Simulation summary

DD-PBE0 gives RbKSrCr$_{2}$O$_{8}$ (R3m, no. 160) (+3% (0001) biaxial strain) a theoretical energy gap of 6.19 eV.
DD-RSH-CAM predicts that AgH4WNSe4 (I-4) (on the lattice of AgH4WNS4) has a theoretical energy gap of 2.01 eV.
r2SCAN+D3(BJ) predicts that ordered AlP$_{0.8}$Sb$_{0.2}$ (R3m, no. 160) (+1.5% uniaxial strain parallel to [0001]) has a theoretical energy gap of 0.17 eV.
LDA predicts that AuPbSb (F$\bar{4}$3m, no. 216) has a theoretical energy gap of 0.00 eV.